First-principles data

According to r²SCAN, hexagonal WMoTaC<sub>3</sub> (P-6) has an atomic volume of 10.7 Å^3/atom.
At the GGA-PBEsol level, elpasolite-type NaK<sub>2</sub>GaF<sub>6</sub> shows an atomic volume of 14.1 Å^3/atom.
At the MS1 level, Ti₃AuN (No. 221) (+2% (001) biaxial strain) shows an atomic volume of 14.3 Å^3/atom.
At the PET-MAD-S 1.6 (machine-learned potential) level, orthorhombic ordered Hf<sub>0.5</sub>Ti<sub>0.5</sub>Nb<sub>4</sub> (Cmmm) shows an atomic volume of 18.5 Å^3/atom.